DFT results

Q: What does LAK on r2SCAN geometries give for an H atom (neighbours Ga at 1.64 Å (which has 3 O), In at 2.06 Å (5 O); nearest O at 2.52 and 2.70 Å) at an O vacancy with one H 2.8 Å away (charge 0; as H on metal; the missing O was bonded to 2 In, 1 Ga and 1 Zn; the metals nearest to the vacant site are In at 1.2 Å, Zn at 1.9 Å, Ga at 2.5 Å, In at 3.2 Å and Zn at 3.4 Å) in In-Ga-Zn oxide (amorphous, 1:3:6 metal atomic ratio) (remark: not checked against measurements; a learned potential made the glass; it may ionize in a larger cell; this form is never the stable one in HSE06)?
A: The ¹H isotropic hyperfine parameter a is 21.2 MHz, the ¹H HFCC (smallest-magnitude principal component) is 19.8 MHz, the ¹H HFCC (intermediate-magnitude principal component) is 20.0 MHz and the largest-magnitude principal value of the ¹H hyperfine tensor is 23.8 MHz.

Q: What does HSE06 on r2SCAN geometries give for an H atom (neighbours Zn at 1.69 Å (which has 3 O), Ga at 1.76 Å (4 O); nearest O at 2.56 and 2.65 Å) at an O vacancy holding one H (charge 0; as H on metal; the missing O was bonded to 1 In, 1 Ga and 1 Zn; nearest metals Ga at 1.9 Å, Zn at 2.0 Å, In at 2.1 Å, In at 3.2 Å and In at 3.2 Å) in In-Ga-Zn oxide (amorphous, 2:3:1 metal atomic ratio) (remark: not checked against measurements; a learned potential made the glass; it may ionize in a larger cell; this form is never the stable one in HSE06)?
A: The ¹H isotropic hyperfine parameter a is 55.7 MHz, the ¹H HFCC (smallest-magnitude principal component) is 48.3 MHz, the ¹H HFCC (intermediate-magnitude principal component) is 50.1 MHz and the largest-magnitude principal value of the ¹H hyperfine tensor is 68.8 MHz.

Q: What does HSE06 on r2SCAN geometries give for an H atom (neighbours Ga at 1.54 Å (which has 3 O); nearest O at 2.86 and 2.87 Å) at an O vacancy holding one H (charge 0; as H on metal; the missing O was bonded to 3 Ga; nearest metals Ga at 1.6 Å, Ga at 1.8 Å, Ga at 2.3 Å, Ga at 3.3 Å and Ga at 3.7 Å) in amorphous Ga2O3 (a-Ga2O3) (remark: not checked against measurements; a learned potential made the glass; this form is never the stable one in HSE06)?
A: The ¹H isotropic hyperfine parameter a is 88 MHz, the ¹H HFCC (smallest-magnitude principal component) is 85.0 MHz, the ¹H HFCC (intermediate-magnitude principal component) is 86.0 MHz and the largest-magnitude principal value of the ¹H hyperfine tensor is 92.0 MHz.

Task: estimate the LAK on r2SCAN geometries result for an H that isn't a hydroxyl's at an O vacancy holding one H (charge 0; with one electron trapped on metals) in low-density a-InGaZnO4 (ρ = 5.24 g/cm³) (remark: not checked against measurements; a learned potential made the glass; such forms are almost never the stable ones; some sites may ionize in a larger cell; some sites aren't minima in HSE06; some sites have a separate and much higher structure than the next lower charge's).
Answer: mean ¹H A_iso over 29 sites 58 MHz, isotropic part of the hydrogen-1 hyperfine tensor (lowest of 29 sites) 4.0 MHz, highest isotropic hyperfine constant a_iso of ¹H across 29 sites 334 MHz, spread (1 s.d.) of the isotropic hyperfine constant a_iso of ¹H among 29 sites 66 MHz, isotropic ¹H hyperfine coupling, mean over the 4 sites where it's bonded to 1 Ga 33 MHz and isotropic ¹H hyperfine coupling, mean over the 3 sites where it's bonded to 2 Ga 56 MHz

Task: estimate the HSE06 on r2SCAN geometries result for an H atom (neighbours Ga at 1.61 Å (which has 5 O); nearest O at 2.61 and 2.73 Å) at an O vacancy holding one H (charge 0; as H on metal; the missing O was bonded to 3 Ga; nearest metals Ga at 2.1 Å, Ga at 2.3 Å, Ga at 2.5 Å, Ga at 3.2 Å and In at 3.4 Å) in amorphous In-Ga oxide (In:Ga = 1:5) (remark: not checked against measurements; a learned potential made the glass; this form is never the stable one in HSE06).
Answer: ¹H isotropic hyperfine parameter a 2.7 MHz, ¹H HFCC (smallest-magnitude principal component) 1.7 MHz, ¹H HFCC (intermediate-magnitude principal component) 1.7 MHz and largest-magnitude principal value of the ¹H hyperfine tensor 4.7 MHz

Q: What does DFT-r2SCAN give for an H atom (neighbours Ga at 1.57 Å (which has 3 O); nearest O at 2.61 and 2.74 Å) at an O vacancy holding one H (charge 0; as H on metal; the missing O was bonded to 3 In and 1 Ga; nearest metals Ga at 2.1 Å, In at 2.5 Å, In at 2.7 Å, In at 3.2 Å and In at 3.2 Å) in a-In-Ga-O (cation ratio In:Ga = 1:1) (remark: not checked against measurements; a learned potential made the glass; this form is never the stable one in HSE06)?
A: The ¹H isotropic hyperfine parameter a is 27.5 MHz, the ¹H HFCC (smallest-magnitude principal component) is 24.0 MHz, the ¹H HFCC (intermediate-magnitude principal component) is 24.1 MHz and the largest-magnitude principal value of the ¹H hyperfine tensor is 34.2 MHz.

Q: What does HSE06 on r2SCAN geometries give for an H atom (neighbours Ga at 1.60 Å (which has 3 O), Zn at 1.82 Å (3 O); nearest O at 2.64 and 2.66 Å) at an O vacancy holding one H (charge 0; as H on metal; the missing O was bonded to 2 Ga and 1 Zn; nearest metals Zn at 1.6 Å, Ga at 2.0 Å, Ga at 2.6 Å, Ga at 3.2 Å and Zn at 3.2 Å) in a-Ga-Zn-O (cation ratio Ga:Zn = 1:2) (remark: not checked against measurements; a learned potential made the glass; it may ionize in a larger cell; this form is never the stable one in HSE06)?
A: The ¹H isotropic hyperfine parameter a is 4.3 MHz, the ¹H HFCC (smallest-magnitude principal component) is 3.2 MHz, the ¹H HFCC (intermediate-magnitude principal component) is 3.5 MHz and the largest-magnitude principal value of the ¹H hyperfine tensor is 6.2 MHz.

Q: What does LAK on r2SCAN geometries give for an H atom (neighbours Zn at 1.77 Å (which has 3 O), In at 1.93 Å (4 O); nearest O at 2.65 and 2.70 Å) at an O vacancy holding one H (charge 0; as H on metal; the missing O was bonded to 2 In and 2 Zn; nearest metals In at 2.0 Å, Zn at 2.1 Å, In at 2.2 Å, Zn at 2.2 Å and Zn at 3.5 Å) in In-Ga-Zn oxide (amorphous, 1:1:2 metal atomic ratio) (remark: not checked against measurements; a learned potential made the glass; this form is never the stable one in HSE06)?
A: The ¹H isotropic hyperfine parameter a is 100 MHz, the ¹H HFCC (smallest-magnitude principal component) is 95.0 MHz, the ¹H HFCC (intermediate-magnitude principal component) is 96.0 MHz and the largest-magnitude principal value of the ¹H hyperfine tensor is 109 MHz.